When the reaction Hf(CH3COO)2* + 2 F* → Hf vacancy + HfF2(CH3COO)2(g) at a top Hf atom (originally bonded to 6 F; already out on the surface, 6.3 Å from its lattice site) on fluorine-terminated m-HfO₂(1̄11) with a F surface density of 18.3 nm⁻² (on a reconstructed surface, cell area 1.31 nm²) is calculated with rev-vdW-DF2//r2SCAN+rVV10 (remark: not checked against measurements; the surface has many rebuilt forms, and lower ones may exist; the surface is metastable, as it has a lower form), the E_des(etch product) is 2.84 eV.